Formula; System; Method; Remark; Result
N2(ads) on Si-terminated t-MoSi2(112) with preadsorbed Si (16.9 nm⁻²); 1.24 nm² of surface per periodic cell; optB88-vdW//rev-vdW-DF2; "the same calculation in rev-vdW-DF2 missed its lab check on clean surfaces; the surface itself rearranges; the layer rearranges into a lower form than its reference; the layer has a lower arrangement that the search missed"; "adsorption energy (negative values indicate binding) -0.18 eV; weakening of adsorption relative to the clean surface (positive if weaker) -0.02 eV"
O2 on O-precovered Ru(0001) (11.8 O/nm²); 1.02 nm² of surface per periodic cell; rev-vdW-DF2; this method missed its lab check on clean surfaces; adsorption energy (negative values indicate binding) -1.07 eV
SiH3N(C(CH3)(NCH3))(CH3) adsorbed on Ni/Si-terminated NiSi(010) (axes b < a < c); -; rev-vdW-DF2; this method missed its lab check; "adsorption energy (negative values indicate binding) -2.10 eV; formation energy w.r.t. CH4(g) + NH3(g) + SiH4(g) + H2(g) 2.17 eV"
CF2 + clean bixbyite Y2O3(111) system; intact molecule, surface coverage 0.52 nm^-2; ωB97M-V//r2SCAN+rVV10; "not checked against measurements; at best metastable, as a reacted form is lower in r2SCAN+rVV10"; E_ads (negative for stable adsorption) -2.14 eV
RuCp2 adsorbed on β-Si3N4(0001) with 6.0 NH2 and 6.0 NH per nm²; intact molecule, surface coverage 0.67 nm^-2; rev-vdW-DF2//r2SCAN+rVV10; not checked against measurements; E_ads (negative for stable adsorption) -0.47 eV
H2O adsorbed on the clean Re(0001) surface; intact molecule, surface coverage 0.95 nm^-2; RPBE; the same calculation in r2SCAN+rVV10 missed its lab check; E_ads (negative for stable adsorption) -0.21 eV
SiH(NMe2)3 adsorbed on hydroxylated wurtzite ZnO(10-10), with 3.0 terminal OH, 3.0 bridging OH and 3.0 H2O per nm²; coverage 0.75 per nm², intact; rev-vdW-DF2//r2SCAN+rVV10; not checked against measurements; E_ads (negative for stable adsorption) -0.70 eV
InMe3 adsorbed on fluorinated monoclinic HfO2(-111), with 18.3 F per nm²; intact molecule, surface coverage 0.76 nm^-2; RPA+rSE@PBEsol//r2SCAN+rVV10; "not checked against measurements; partly dissociated, with a bond stretched by over 18%; the surface is metastable, as it has a lower form; at best metastable, as a reacted form is lower in r2SCAN+rVV10; a bond of the surface opens"; E_ads (negative for stable adsorption) -0.93 eV
SiMe3(OMe) adsorbed on bare Si(100), with buckled dimers (p(2×2)); coverage 0.85 per nm², intact; RPA@PBEsol//r2SCAN+rVV10; "not checked against measurements; at best metastable, as a reacted form is lower in r2SCAN+rVV10"; E_ads (negative for stable adsorption) -1.16 eV
HfCp2Me2 adsorbed on amorphous SiO2 with 4.1 Si-CH3 per nm²; intact molecule, surface coverage 0.69 nm^-2; RPBE-D3//r2SCAN+rVV10; "not checked against measurements; one small patch, and a learned potential made the glass"; E_ads (negative for stable adsorption) -0.68 eV
CO precursor or reactant on a fluorinated α-Al2O3(0001) surface with 15.3 bridging fluorine atoms per nm²; intact molecule, surface coverage 0.73 nm^-2; rev-vdW-DF2//r2SCAN+rVV10; not checked against measurements; E_ads (negative for stable adsorption) -0.10 eV
SiF4 on θ-TaN(0001), clean Ta-terminated slab; intact molecule, surface coverage 1.12 nm^-2; vdW-DF2; "the same calculation in r2SCAN+rVV10 missed its lab check; the surface is metastable, as it has a lower form; at best metastable, as a reacted form is lower in r2SCAN+rVV10"; E_ads (negative for stable adsorption) -0.56 eV
TaCl4(ads) on Al3Ta(110) with Al termination; -; rev-vdW-DF2; "this method missed its lab check; the program warned about an electronic state"; "adsorption energy (negative values indicate binding) -3.34 eV; ΔEf (vs. Ta(s), HCl(g), H2(g)) -5.60 eV"
CrO2Cl2 adsorbed on the clean Cu(111) surface; intact molecule, surface coverage 1.14 nm^-2; rev-vdW-DF2; the same calculation in r2SCAN+rVV10 missed its lab check; E_ads (negative for stable adsorption) -1.88 eV
HfCl4 on an initially clean (111) surface of CoSi2, topmost layers Si-Co-Si; intact molecule, surface coverage 0.91 nm^-2; vdW-DF2; "not checked against measurements; at best metastable, as a reacted form is lower in r2SCAN+rVV10"; E_ads (negative for stable adsorption) -0.23 eV
SiH3(NiPr2) adsorbed on single-layer WSe2 without a substrate; intact molecule, surface coverage 0.66 nm^-2; RPBE-D3//r2SCAN+rVV10; not checked against measurements; E_ads (negative for stable adsorption) -0.63 eV
HCl adsorbed on GaN(0001), with H on three in four of the top Ga atoms; intact molecule, surface coverage 0.95 nm^-2; r2SCAN+rVV10; "not checked against measurements; the slab has an unscreened polarization field; at best metastable, as a reacted form is lower in r2SCAN+rVV10"; E_ads (negative for stable adsorption) -0.13 eV
H2O adsorption on TiN(111) carrying a complete O overlayer in the positions of the next N plane; intact molecule, surface coverage 1.08 nm^-2; vdW-DF2; "not checked against measurements; the slab relaxes otherwise than in r2SCAN+rVV10; an idealized termination"; E_ads (negative for stable adsorption) -0.65 eV
CH2CHCCH adsorbed on CoAl(110) exposing both Al and Co atoms; -; rev-vdW-DF2; this method missed its lab check; "adsorption energy (negative values indicate binding) -3.13 eV; formation energy with CH4(g) and H2(g) as reference states 3.77 eV"
cyclo[CH(CH3)CH2CH2CH2CH2CH2]* on Mo(110); -; RPBE//rev-vdW-DF2; the same calculation in rev-vdW-DF2 missed its lab check; "adsorption energy (negative values indicate binding) 0.38 eV; formation energy with CH4(g) and H2(g) as reference states 5.84 eV"
MoOBr2 adsorbed on Mo/N-terminated β-Mo2N(001); -; rev-vdW-DF2; "this method missed its lab check; some starts fell apart, so it may be short-lived"; "adsorption energy (negative values indicate binding) -4.87 eV; E_f (vs. Mo(s), HBr(g), H2O(g), H2(g)) -3.94 eV"
SiMe2Cl2 adsorbed on bare Ge(100), with buckled dimers (p(2×2)); intact molecule, surface coverage 0.78 nm^-2; RPBE-D3//r2SCAN+rVV10; "the same calculation in r2SCAN+rVV10 missed its lab check; at best metastable, as a reacted form is lower in r2SCAN+rVV10"; E_ads (negative for stable adsorption) -0.42 eV
atomic Cl adsorbed on fluorinated rutile GeO2(110), with 5.6 terminal F and 5.6 bridging F per nm²; coverage 0.93 per nm²; HSE06-D3//r2SCAN+rVV10; "not checked against measurements; depends on the slab's thickness"; "E_ads (negative for stable adsorption) -0.18 eV; adsorption energy relative to ½ Cl2 1.14 eV"
trisilylamine adsorbed on bare InP(110); intact molecule, surface coverage 0.68 nm^-2; ωB97M-V//r2SCAN+rVV10; the same calculation in r2SCAN+rVV10 missed its lab check; E_ads (negative for stable adsorption) -0.87 eV
Si(CH3)3Cl/Cu2O(111) (clean surface); intact molecule, surface coverage 0.81 nm^-2; rev-vdW-DF2//r2SCAN+rVV10; "not checked against measurements; at best metastable, as a reacted form is lower in r2SCAN+rVV10"; E_ads (negative for stable adsorption) -0.88 eV
Pt(CH3)2(cod) adsorbed on Si-terminated PtSi(011) (axes b < a < c); cod: 1,5-cyclooctadiene; rev-vdW-DF2; this method missed its lab check; "adsorption energy (negative values indicate binding) -2.03 eV; ΔEf (vs. Pt(s), CH4(g), H2(g)) 7.89 eV"
Ir(C2H4)2(acac) adsorbed on Ir(211) precovered with 4.4 Al per nm²; 1.82 nm² cell, acac: acetylacetonate; rev-vdW-DF2; "this method missed its lab check on clean surfaces; an adsorbed state may be short-lived"; adsorption energy (negative values indicate binding) -2.90 eV
SiH(NMe2)3 adsorbed on bare Pt(111); intact molecule, surface coverage 0.94 nm^-2; vdW-DF2; "the same calculation in r2SCAN+rVV10 missed its lab check; at best metastable, as a reacted form is lower in r2SCAN+rVV10"; E_ads (negative for stable adsorption) -1.32 eV
GaMe3 adsorbed on fluorinated β-Ga2O3(010), with 2.9 terminal F and 8.7 bridging F per nm²; intact molecule, surface coverage 0.73 nm^-2; ωB97M-V//r2SCAN+rVV10; "not checked against measurements; partly dissociated, with a bond stretched by over 18%; the surface is metastable, as it has a lower form; at best metastable, as a reacted form is lower in r2SCAN+rVV10"; E_ads (negative for stable adsorption) -1.28 eV
CH3Br adsorbed on Si-terminated C54-TiSi2(111); -; rev-vdW-DF2; this method missed its lab check; "adsorption energy (negative values indicate binding) -0.40 eV; ΔE_form with CH4, HBr and H2 gases as the energy reference 0.36 eV"
RuCp2 adsorbed on a free monolayer of h-BN; intact molecule, surface coverage 0.74 nm^-2; r2SCAN+rVV10; not checked against measurements; E_ads (negative for stable adsorption) -0.45 eV
SiMe3Cl adsorbed on AlN(0001), with NH2 on three in four of the top Al atoms and NH3 on the rest; intact molecule, surface coverage 1.00 nm^-2; HSE06-D3//r2SCAN+rVV10; "not checked against measurements; the slab has an unscreened polarization field"; E_ads (negative for stable adsorption) -0.47 eV